r²SCAN+rVV10 run on Y4SbTe2Se in P2/m finished: mean Y Bader volume = 16.9 Å3, mean Sb Bader volume = 40.3 Å3, mean Te Bader volume = 40.8 Å3, mean Se Bader volume = 32.9 Å3
r2SCAN run on YSc3Cu4 in P4/mmm finished: mean Y Bader volume = 15.8 Å3, mean Sc Bader volume = 11.9 Å3, mean Cu Bader volume = 22.9 Å3
r2SCAN run on InMoSbO6 in P4_2nm finished: mean In Bader volume = 11.3 Å3, mean Mo Bader volume = 10.7 Å3, mean Sb Bader volume = 9.3 Å3, mean O Bader volume = 12.8 Å3
r2SCAN run on MgTiZn2 in P4/mmm finished: mean Mg Bader volume = 6.2 Å3, mean Ti Bader volume = 12.4 Å3, mean Zn Bader volume = 23.0 Å3